Calculated properties

La2EuO3I3 (space group Pmmn) by r2SCAN → volume per atom 27.1 Å3/atom
Ba2CrRuO6 (space group R3m) by r2SCAN → volume per atom 13.2 Å3/atom
Ca6PtPbN2 (calcium platinum lead nitride) (space group #225) by r2SCAN → volume per atom 22.4 Å3/atom
Cs2Pt3Se5 (cesium platinum selenide) (space group #166) by HSEsol → volume per atom 30.2 Å3/atom
K2FeH6 (potassium iron hydride) (space group #164), no spin by r2SCAN → volume per atom 11.4 Å3/atom
La5Mg2Rh3 intermetallic (space group #199), no spin by r2SCAN → volume per atom 26.4 Å3/atom
Sr2LaGaO5 (strontium lanthanum gallium oxide) (space group #69) by r2SCAN → volume per atom 14.7 Å3/atom
Zr3Bi intermetallic (space group #82) by PBE → volume per atom 24.3 Å3/atom